We ran PBEsol on Cd3Be2S4Te [I-4m2, tetragonal] and found that its Debye temperature from elastic wave velocities is 239.0 K. We ran BLYP on In3P2Sb [Imm2, orthorhombic] and found that its Debye temperature from elastic wave velocities is 241.3 K. When Sc2InAlN4 [R-3m] is calculated with PBEsol, the Debye temperature from elastic wave velocities is 708.0 K. We ran PET-OMAD-S (machine-learned potential) on ordered InP0.25Sb0.75 [Pmm2, orthorhombic] and found that its Debye temperature from elastic wave velocities is 201.4 K. When Nb2O5 [Pmmn, orthorhombic] is calculated with r2SCAN, the Debye temperature from elastic wave velocities is 488.8 K. When wurtzite-stannite SnZnAg2S4 is calculated with PBEsol, the Debye temperature from elastic wave velocities is 233.4 K. When TaSbO5 [Cmmm, orthorhombic] is calculated with PBEsol, the Debye temperature from elastic wave velocities is 427.0 K. When ordered In0.25Ga0.25Al0.5Sb [P-4m2, tetragonal] is calculated with PBE, the Debye temperature from elastic wave velocities is 244.9 K.